DFT results

r2SCAN meta-GGA gives Ca2SnO4 in Pbam a mean surface energy of the equilibrium shape of 1.16 J/m², a share of the equilibrium shape on its main form of face of 37 %, a flatness of the equilibrium shape of 1.07, an elongation of the equilibrium shape of 1.44, a sphericity of the equilibrium shape of 0.90 and a formation energy of a 5 nm particle of -2.605 eV per atom. r²SCAN+rVV10 gives ZnAl in #194 (face: (0 0 1)) a mean surface energy of the equilibrium shape of 1.10 J/m², a share of the equilibrium shape on its main form of face of 28 %, a flatness of the equilibrium shape of 1, an elongation of the equilibrium shape of 1.06, a sphericity of the equilibrium shape of 0.97 and a formation energy of a 5 nm particle of 0.162 eV per atom. r²SCAN+U+rVV10 gives CaNi2O5 in #2 a mean surface energy of the equilibrium shape of 1.60 J/m², a share of the equilibrium shape on its main form of face of 21 %, a flatness of the equilibrium shape of 1.17, an elongation of the equilibrium shape of 1.16, a sphericity of the equilibrium shape of 0.90 and a formation energy of a 5 nm particle of -1.277 eV per atom. r2SCAN meta-GGA predicts that pyrite-type SnO2 in Pa-3 has a mean surface energy of the equilibrium shape of 1.37 J/m², a share of the equilibrium shape on its main form of face of 63 %, a flatness of the equilibrium shape of 1, an elongation of the equilibrium shape of 1, a sphericity of the equilibrium shape of 0.94 and a formation energy of a 5 nm particle of -1.644 eV per atom. r²SCAN+U predicts that 2H-barium manganese trioxide in #194 has a mean surface energy of the equilibrium shape of 0.81 J/m², a share of the equilibrium shape on its main form of face of 68 %, a flatness of the equilibrium shape of 1, an elongation of the equilibrium shape of 2.13, a sphericity of the equilibrium shape of 0.86 and a formation energy of a 5 nm particle of -2.443 eV per atom. r²SCAN+rVV10 gives Cs2Sb3As3Te in P-1 a mean surface energy of the equilibrium shape of 0.19 J/m², a share of the equilibrium shape on its main form of face of 22 %, a flatness of the equilibrium shape of 1.16, an elongation of the equilibrium shape of 1.04, a sphericity of the equilibrium shape of 0.93 and a formation energy of a 5 nm particle of -0.285 eV per atom. r2SCAN meta-GGA predicts that LiTi2Ta6Nb10C15S6 in #162 has a mean surface energy of the equilibrium shape of 0.60 J/m², a share of the equilibrium shape on its main form of face of 76 %, a flatness of the equilibrium shape of 6.26, an elongation of the equilibrium shape of 1, a sphericity of the equilibrium shape of 0.54 and a formation energy of a 5 nm particle of -0.772 eV per atom. r²SCAN+rVV10 predicts that SrHgSn2P2 in #164 (face: (0 0 1)) has a mean surface energy of the equilibrium shape of 0.40 J/m², a share of the equilibrium shape on its main form of face of 32 %, a flatness of the equilibrium shape of 1.46, an elongation of the equilibrium shape of 1, a formation energy of a 5 nm particle of -0.384 eV per atom and a share of the equilibrium shape on {0001} of 32 %. r2SCAN meta-GGA predicts that Li7V8B18F2 in #164 has a mean surface energy of the equilibrium shape of 1.05 J/m², a share of the equilibrium shape on its main form of face of 69 %, a flatness of the equilibrium shape of 4.59, an elongation of the equilibrium shape of 1 and a formation energy of a 5 nm particle of -0.794 eV per atom. r2SCAN meta-GGA predicts that hexagonal Mn3Sn in P63/mmc has a mean surface energy of the equilibrium shape of 1.09 J/m², a share of the equilibrium shape on its main form of face of 40 %, a flatness of the equilibrium shape of 1, an elongation of the equilibrium shape of 1.05, a sphericity of the equilibrium shape of 0.92 and a formation energy of a 5 nm particle of 0.107 eV per atom. r2SCAN meta-GGA gives Gd2Ti2O7 in Fd-3m a mean surface energy of the equilibrium shape of 1.05 J/m², a flatness of the equilibrium shape of 1, an elongation of the equilibrium shape of 1, a sphericity of the equilibrium shape of 0.91 and a formation energy of a 5 nm particle of -3.486 eV per atom. r²SCAN+U gives elpasolite Rb2NaCrF6 a mean surface energy of the equilibrium shape of 0.53 J/m², a share of the equilibrium shape on its main form of face of 36 %, a flatness of the equilibrium shape of 1, an elongation of the equilibrium shape of 1, a sphericity of the equilibrium shape of 0.96 and a formation energy of a 5 nm particle of -3.093 eV per atom. r²SCAN+rVV10 gives Ta8InTe in #129 a mean surface energy of the equilibrium shape of 0.65 J/m², a share of the equilibrium shape on its main form of face of 79 %, a flatness of the equilibrium shape of 6.65, an elongation of the equilibrium shape of 1, a sphericity of the equilibrium shape of 0.53 and a formation energy of a 5 nm particle of 0.137 eV per atom. r²SCAN+rVV10 gives Cs2MnSe2 in Ibam a mean surface energy of the equilibrium shape of 0.15 J/m², a share of the equilibrium shape on its main form of face of 45 %, a flatness of the equilibrium shape of 1.11, an elongation of the equilibrium shape of 3.69 and a formation energy of a 5 nm particle of -1.194 eV per atom. r²SCAN+U predicts that KNiMnSbO6 in #182 has a mean surface energy of the equilibrium shape of 0.66 J/m², a share of the equilibrium shape on its main form of face of 51 %, a flatness of the equilibrium shape of 2.48, an elongation of the equilibrium shape of 1, a sphericity of the equilibrium shape of 0.80 and a formation energy of a 5 nm particle of -1.655 eV per atom. r2SCAN meta-GGA gives Ta8SeS in #12 a mean surface energy of the equilibrium shape of 0.34 J/m², a share of the equilibrium shape on its main form of face of 89 %, a flatness of the equilibrium shape of 13.93, an elongation of the equilibrium shape of 1.08 and a sphericity of the equilibrium shape of 0.36. r²SCAN+U predicts that Ca2Fe2O5 in R-3m has a mean surface energy of the equilibrium shape of 0.72 J/m², a share of the equilibrium shape on its main form of face of 70 %, a flatness of the equilibrium shape of 1.27, an elongation of the equilibrium shape of 1, a sphericity of the equilibrium shape of 0.84 and a formation energy of a 5 nm particle of -2.292 eV per atom. r²SCAN+rVV10 predicts that Sc5B8Bi2 in P-6m2 has a mean surface energy of the equilibrium shape of 0.50 J/m², a share of the equilibrium shape on its main form of face of 83 %, a flatness of the equilibrium shape of 9.38 and an elongation of the equilibrium shape of 1. r2SCAN meta-GGA predicts that RhPd3Si2 in #224 has a mean surface energy of the equilibrium shape of 1.50 J/m², a share of the equilibrium shape on its main form of face of 63 %, a flatness of the equilibrium shape of 1, an elongation of the equilibrium shape of 1, a sphericity of the equilibrium shape of 0.93 and a formation energy of a 5 nm particle of -0.544 eV per atom. r2SCAN meta-GGA gives pyrite-type PbO2 in Pa-3 a mean surface energy of the equilibrium shape of 0.85 J/m², a flatness of the equilibrium shape of 1, an elongation of the equilibrium shape of 1, a sphericity of the equilibrium shape of 0.98 and a formation energy of a 5 nm particle of -0.845 eV per atom. r2SCAN meta-GGA gives Cs2Rb2Ge4Ta2O15 in #5 a mean surface energy of the equilibrium shape of 0.37 J/m², a share of the equilibrium shape on its main form of face of 71 % and a flatness of the equilibrium shape of 4.47. r²SCAN+rVV10 predicts that Hf2Ge2TeSe in #99 has a mean surface energy of the equilibrium shape of 0.64 J/m², a share of the equilibrium shape on its main form of face of 67 %, a flatness of the equilibrium shape of 4.32, an elongation of the equilibrium shape of 1, a sphericity of the equilibrium shape of 0.66 and a formation energy of a 5 nm particle of -0.765 eV per atom. r2SCAN meta-GGA gives Y4Te4I in I4/m (face: (0 0 1)) a mean surface energy of the equilibrium shape of 0.37 J/m², a share of the equilibrium shape on its main form of face of 32 %, a flatness of the equilibrium shape of 1, an elongation of the equilibrium shape of 1.2, a sphericity of the equilibrium shape of 0.86 and a formation energy of a 5 nm particle of -1.465 eV per atom. r2SCAN meta-GGA gives LiIn2N2 in #194 a mean surface energy of the equilibrium shape of 0.91 J/m², a share of the equilibrium shape on its main form of face of 47 %, a flatness of the equilibrium shape of 1.62, an elongation of the equilibrium shape of 1, a sphericity of the equilibrium shape of 0.83 and a formation energy of a 5 nm particle of -0.098 eV per atom. DFT (PBEsol) predicts that La3SnN in Pm-3m has a mean surface energy of the equilibrium shape of 0.98 J/m², a share of the equilibrium shape on its main form of face of 42 %, a flatness of the equilibrium shape of 1, an elongation of the equilibrium shape of 1, a sphericity of the equilibrium shape of 0.96 and a formation energy of a 5 nm particle of -0.865 eV per atom. r²SCAN+rVV10 predicts that CsBa4Sn4 in #59 has a mean surface energy of the equilibrium shape of 0.21 J/m², a share of the equilibrium shape on its main form of face of 70 %, a flatness of the equilibrium shape of 4, an elongation of the equilibrium shape of 1.3 and a formation energy of a 5 nm particle of -0.631 eV per atom. r2SCAN meta-GGA gives Ca2CrRe2O12 in C2/c a mean surface energy of the equilibrium shape of 0.29 J/m², a share of the equilibrium shape on its main form of face of 40 %, a flatness of the equilibrium shape of 1.27, an elongation of the equilibrium shape of 1.25, a sphericity of the equilibrium shape of 0.88 and a formation energy of a 5 nm particle of -2.223 eV per atom. r²SCAN+rVV10 gives Mo7Tc2Pb in #63 a mean surface energy of the equilibrium shape of 0.88 J/m², a share of the equilibrium shape on its main form of face of 79 %, a flatness of the equilibrium shape of 6.91, an elongation of the equilibrium shape of 1, a sphericity of the equilibrium shape of 0.52 and a formation energy of a 5 nm particle of 0.263 eV per atom. r²SCAN+rVV10 predicts that K2Ba2Te3 in #199 has a mean surface energy of the equilibrium shape of 0.48 J/m², a flatness of the equilibrium shape of 1, an elongation of the equilibrium shape of 1, a sphericity of the equilibrium shape of 0.98 and a formation energy of a 5 nm particle of -1.542 eV per atom. r2SCAN meta-GGA gives MgHfN2 in #141 a mean surface energy of the equilibrium shape of 1.47 J/m², a share of the equilibrium shape on its main form of face of 39 %, a flatness of the equilibrium shape of 1, an elongation of the equilibrium shape of 1, a sphericity of the equilibrium shape of 0.84 and a formation energy of a 5 nm particle of -1.557 eV per atom. r2SCAN meta-GGA predicts that CuPaO3 in #12 has a mean surface energy of the equilibrium shape of 0.58 J/m², a share of the equilibrium shape on its main form of face of 44 %, a flatness of the equilibrium shape of 1.57, an elongation of the equilibrium shape of 1.1, a sphericity of the equilibrium shape of 0.88 and a formation energy of a 5 nm particle of -2.630 eV per atom. r²SCAN+rVV10 gives LaC6 in #194 a mean surface energy of the equilibrium shape of 1.53 J/m², a flatness of the equilibrium shape of 2.57, an elongation of the equilibrium shape of 1 and a formation energy of a 5 nm particle of -0.004 eV per atom.